## neutral Zn atom interacting with a neutral Os atom in vacuum, zero of energy at infinitely separated atoms, lowest electronic state obtained
scalar-relativistic Hartree-Fock results
remark: not checked against measurements; lacks spin-orbit coupling, which matters here
interaction energy (1 Å apart): 168.0 eV
interaction energy (1.1 Å apart): 106.9 eV
interaction energy (1.2 Å apart): 69.39 eV
interaction energy (1.3 Å apart): 46.17 eV
interaction energy (1.4 Å apart): 31.33 eV
interaction energy (1.5 Å apart): 21.00 eV